First-principles data

At the DFT-r2SCAN level, Sc$_4$SiAsS$_2$ (space group P2/m, no. 10) shows a nearest-neighbour bond length d(Sc–Si) of 2.65 Å, a nearest-neighbour bond length d(Sc–S) of 2.67 Å and a nearest-neighbour bond length d(Sc–As) of 2.68 Å.
At the r2SCAN+rVV10 level, SrIrSb2 (space group Cmcm) shows a nearest-neighbour bond length d(Ir–Sb) of 2.57 Å and a nearest-neighbour bond length d(Sr–Sb) of 3.45 Å.
At the DFT-r2SCAN level, Cu$_3$MgCa$_3$ (space group Cmcm, no. 63) shows a nearest-neighbour Cu–Cu distance of 2.46 Å, a nearest-neighbour bond length d(Mg–Cu) of 2.73 Å and a nearest-neighbour bond length d(Ca–Cu) of 2.99 Å.
At the DFT-r2SCAN level, BeHgO$_2$ (space group I$\bar{4}$2d, no. 122) shows a nearest-neighbour bond length d(Be–O) of 1.66 Å and a nearest-neighbour bond length d(Hg–O) of 2.29 Å.
At the DFT-r2SCAN level, Ni$_4$VNb$_4$P$_4$ (space group I4/m, no. 87) shows a nearest-neighbour bond length d(Ni–P) of 2.21 Å, a nearest-neighbour bond length d(Nb–P) of 2.54 Å and a nearest-neighbour bond length d(V–P) of 2.57 Å.
According to DFT-r2SCAN, BiGdSrRaO$_6$ (space group C2/c, no. 15) has a nearest-neighbour bond length d(Bi–O) of 2.10 Å, a nearest-neighbour bond length d(Gd–O) of 2.25 Å, a nearest-neighbour bond length d(Sr–O) of 2.60 Å and a nearest-neighbour bond length d(Ra–O) of 2.87 Å.
According to DFT-r2SCAN, MgSO$_4$ (anhydrous magnesium sulfate) (space group Pnma, no. 62) has a nearest-neighbour bond length d(S–O) of 1.46 Å and a nearest-neighbour bond length d(Mg–O) of 2.01 Å.
At the DFT-r2SCAN level, SnF$_4$ (stannic fluoride) (space group I4$_1$/amd, no. 141) shows a nearest-neighbour bond length d(Sn–F) of 1.99 Å.
At the r2SCAN+rVV10 level, HgLiNaTe$_2$ (space group C2/m, no. 12) shows a nearest-neighbour bond length d(Li–Te) of 2.79 Å, a nearest-neighbour bond length d(Hg–Te) of 2.83 Å and a nearest-neighbour bond length d(Na–Te) of 3.20 Å.
According to DFT-r2SCAN, AuRhGe$_2$ (space group R$\bar{3}$m, no. 166) has a nearest-neighbour bond length d(Au–Ge) of 2.47 Å and a nearest-neighbour bond length d(Rh–Ge) of 2.52 Å.
According to r2SCAN+rVV10, Cs3ScSb2Te6 (space group C2/m) has a nearest-neighbour bond length d(Sc–Te) of 2.97 Å, a nearest-neighbour bond length d(Sb–Te) of 3.08 Å and a nearest-neighbour bond length d(Cs–Te) of 3.75 Å.
At the DFT-r2SCAN level, Al$_2$Cs$_3$H$_9$ (space group P6$_3$/mmc, no. 194) shows a nearest-neighbour bond length d(Al–H) of 1.68 Å and a nearest-neighbour bond length d(Cs–H) of 3.02 Å.
According to r2SCAN+rVV10, C$_5$H$_{13}$ClN$_2$O$_2$S (space group P2$_1$/m, no. 11) has a nearest-neighbour bond length d(H–N) of 1.03 Å, a nearest-neighbour bond length d(C–H) of 1.09 Å, a nearest-neighbour bond length d(O–S) of 1.44 Å, a nearest-neighbour bond length d(C–N) of 1.48 Å and a nearest-neighbour bond length d(H–Cl) of 2.06 Å.
At the DFT-r2SCAN level, ScAl3Ge3 (space group R-3) shows a nearest-neighbour bond length d(Al–Ge) of 2.50 Å and a nearest-neighbour bond length d(Sc–Ge) of 2.82 Å.
According to r2SCAN+rVV10, SnAgYTe$_3$ (space group Cmcm, no. 63) has a nearest-neighbour bond length d(Ag–Te) of 2.77 Å, a nearest-neighbour bond length d(Y–Te) of 3.10 Å and a nearest-neighbour bond length d(Sn–Te) of 3.28 Å.
According to DFT-r2SCAN, W$_2$Y$_2$Ge$_2$C (space group C2/m, no. 12) has a nearest-neighbour bond length d(W–C) of 2.01 Å, a nearest-neighbour bond length d(W–Ge) of 2.58 Å and a nearest-neighbour bond length d(Y–C) of 2.62 Å.
According to DFT-r2SCAN, Ni$_5$Sc (space group P6/mmm, no. 191) has a nearest-neighbour Ni–Ni distance of 2.35 Å and a nearest-neighbour bond length d(Sc–Ni) of 2.71 Å.
According to r2SCAN+rVV10, EuSr$_2$S$_3$ (space group P$\bar{3}$m1, no. 164) has a nearest-neighbour bond length d(Eu–S) of 2.95 Å and a nearest-neighbour bond length d(Sr–S) of 2.99 Å.
According to DFT-r2SCAN, Eu$_3$GeO$_5$ (space group Cmc2$_1$, no. 36) has a nearest-neighbour bond length d(Ge–O) of 1.73 Å and a nearest-neighbour bond length d(Eu–O) of 2.44 Å.
According to DFT-r2SCAN, Ga$_3$Co$_2$Fe (space group P4/mmm, no. 123) has a nearest-neighbour bond length d(Co–Ga) of 2.47 Å and a nearest-neighbour bond length d(Fe–Ga) of 2.57 Å.
At the DFT-r2SCAN level, CmAlH6 (space group R-3m) shows a nearest-neighbour bond length d(Al–H) of 1.72 Å and a nearest-neighbour distance d(Cm–H) of 2.34 Å.
According to DFT-r2SCAN, Zn$_4$V$_3$ (space group P2$_1$/m, no. 11) has a nearest-neighbour V–V distance of 2.51 Å and a nearest-neighbour Zn–Zn distance of 2.55 Å.
According to r2SCAN+U, Cr$_2$FeKO$_8$ (space group P$\bar{3}$, no. 147) has a nearest-neighbour bond length d(Cr–O) of 1.60 Å, a nearest-neighbour bond length d(Fe–O) of 1.99 Å and a nearest-neighbour bond length d(K–O) of 2.95 Å.
According to DFT-r2SCAN, Zn$_8$CuHf$_3$ (space group R3m, no. 160) has a nearest-neighbour Zn–Zn distance of 2.53 Å, a nearest-neighbour bond length d(Hf–Zn) of 2.93 Å and a nearest-neighbour bond length d(Cu–Zn) of 2.94 Å.
According to DFT-r2SCAN, AlPdCoSc (space group F$\bar{4}$3m, no. 216) has a nearest-neighbour bond length d(Co–Al) of 2.68 Å, a nearest-neighbour bond length d(Sc–Co) of 2.68 Å and a nearest-neighbour bond length d(Sc–Pd) of 2.68 Å.
At the r2SCAN+U level, Ba2ScWO6 (space group C2/m) shows a nearest-neighbour bond length d(W–O) of 1.91 Å, a nearest-neighbour bond length d(Sc–O) of 2.01 Å and a nearest-neighbour bond length d(Ba–O) of 2.78 Å.
At the DFT-r2SCAN level, B2 MgLu shows a nearest-neighbour bond length d(Lu–Mg) of 3.22 Å.
At the r2SCAN+rVV10 level, Cs$_3$GeSe$_3$ (space group C2/c, no. 15) shows a nearest-neighbour bond length d(Ge–Se) of 2.36 Å and a nearest-neighbour bond length d(Cs–Se) of 3.49 Å.
At the DFT-r2SCAN level, YFe2B2C (space group I4/mmm) shows a nearest-neighbour bond length d(B–C) of 1.47 Å, a nearest-neighbour bond length d(Fe–B) of 2.19 Å and a nearest-neighbour bond length d(Y–C) of 2.47 Å.
According to r2SCAN+rVV10, BaSr3Pd (space group Cmmm) has a nearest-neighbour bond length d(Sr–Pd) of 3.00 Å and a nearest-neighbour bond length d(Ba–Pd) of 3.04 Å.
According to r2SCAN+U, Na4CoCr3O8 (space group C2/m) has a nearest-neighbour bond length d(Co–O) of 1.97 Å, a nearest-neighbour bond length d(Cr–O) of 2.01 Å and a nearest-neighbour bond length d(Na–O) of 2.32 Å.
According to DFT-r2SCAN, Ni2PtSn6 (space group P-31m) has a nearest-neighbour bond length d(Ni–Sn) of 2.55 Å and a nearest-neighbour bond length d(Pt–Sn) of 2.69 Å.